| Formula | System | Method | Remark | Result |
|---|---|---|---|---|
| In-Zn-O in the amorphous phase (In:Zn at. ratio 1:5) | metal with a share of the trapped electrons at an O vacancy holding one H (charge -1; with two electrons trapped on metals) | LAK ΔSCF on r2SCAN geometries | not checked against measurements; a learned potential made the glass; most sites may ionize in a larger cell; some sites include a lasting rearrangement of the glass; most sites are probably less stable than at charge +1 | 1σ scatter in ΔEB(In 3d) over 10 sites where the atom is In 0.13 eV; 1σ scatter in ΔEB(Zn 2p) over 22 sites where the atom is Zn 0.35 eV |
| amorphous mixed oxide of indium, gallium and zinc in the atomic proportions 3:1:1 | nearest metal to an H on metal at an O vacancy holding two H (charge +2) | HSE06 ΔSCF on r2SCAN geometries | not checked against measurements; a learned potential made the glass | 1σ scatter in ΔEB(In 3d) over 4 sites where the atom is In 0.26 eV |